Computed values

a free-standing (100) film of 7 cation layers cut from rock salt (Fm-3m) MgO, 3×3 cell, bare, doped with 1 Ca for Mg per 79 Å² cell, dopants in the middle layers by PBEsol on r2SCAN+rVV10 geometries (remark: not checked against measurements) → solution energy (taking up rock-salt CaO and giving off rock-salt MgO) 0.996 eV per Ca, abs. change in face-to-face E_vac offset (doped vs. undoped) 0.00 eV
slab model of the tetragonal HfO₂ (101) surface (P42/nmc, free-standing, 6 cation layers), Miller indices referred to a 3.6 × 3.6 × 5.2 Å cell, clean surfaces, 1 Ca substituting for Hf and 1 O vacancy per 45 Å² cell, dopants in the central layers by LDA on r2SCAN+rVV10 geometries (remark: not checked against measurements; the doped film is only metastable) → solution energy (taking up rock-salt CaO and giving off monoclinic HfO2) 0.064 eV per Ca, abs. change in face-to-face E_vac offset (doped vs. undoped) 0.22 eV